Ag2GeO3 (P2_12_12_1), substitutional As impurity at the Ge site by HSE06 → E(+1/0) - E_VBM 1.23 eV, E_CBM - E(+1/0) 0.09 eV
wurtzite BeO (P63mc), vacancy of O next to interstitial H by r2SCAN (remark: the atom fills the vacancy) → E(+3/+1) - E_VBM 0.62 eV, E(+1/−1) - E_VBM 6.32 eV
Zn3Te2Se (Cc), Se self-interstitial by r²SCAN+rVV10 with HSE06 band edges → E(+2/+1) - E_VBM 0.21 eV, E_CBM - E(+2/+1) 2.02 eV, E(+1/0) - E_VBM 0.25 eV, E_CBM - E(+1/0) 1.97 eV, E(0/−1) - E_VBM 2.18 eV, E_CBM - E(0/−1) 0.04 eV
Ba6Te3SeS2 (C2/m), substitutional F impurity at the Se site by r²SCAN+rVV10 with HSE06 band edges → E(+1/0) - E_VBM 2.31 eV, E_CBM - E(+1/0) 0.04 eV
monoclinic HfO2 (P2_1/c), substitutional S impurity at the O site neighboring the Li interstitial by PBE0 (remark: S_O–Li_i(+7) may not be converged; S_O–Li_i(+5) may not be converged; the host may rearrange around S_O–Li_i(+7); a level of S_O–Li_i may be missing) → E(+7/+5) - E_VBM 1.06 eV
C2H6O2 (P212121), F on O's site, site 4a at 0.23 0.51 0.65 by DD-RSH-CAM → E(+1/−1) - E_VBM 5.35 eV, E_CBM - E(+1/−1) 5.14 eV
Y2ZnSe4 (Fd-3m), interstitial H by HSE06 (remark: further charges may be stable) → E(+1/−1) - E_VBM 1.04 eV, E_CBM - E(+1/−1) 0.02 eV
α-Al2O3 (R-3c), substitutional C impurity at the Al site neighboring a substitutional Si impurity at the Al site by r2SCAN (remark: C_Al–Si_Al(-2) has rearranged away from the named sites; the host may rearrange around C_Al–Si_Al(-2)) → E(−1/−2) - E_VBM 4.86 eV